First-principles data

PBEsol ΔSCF on r2SCAN geometries gives a substitutional carbon impurity at the oxygen site next to a substitutional fluorine impurity at the oxygen site in baddeleyite-type hafnia (charge -1, on the O site with 4 Hf at 2.14 to 2.25 Å and the O site with 3 Hf at 2.04 to 2.14 Å, atom: Hf with 5 O at 2.06 to 2.26 Å, 1 C at 2.11 Å and 1 F at 2.34 Å, 2.1 Å from the defect) (remark: such values missed their lab check, which had only other elements; the frozen core may make Hf's shifts 10 to 20% too large) a binding-energy shift of the Hf 4f photoemission peak from its position in the defect-free material of -0.95 eV.